DFT-PBEsol gives the band of the Si-H stretch of SiH bonded to Ge and two Si (one mode per cell) at the reacting site before the step SiH4(g) → SiH3* + H* (at two bonded surface atoms (bare Ge and bare Ge)) on Si(110) surface with all other sites capped by H (cell area 1.3 nm²) a harmonic wavenumber of 2061 cm-1.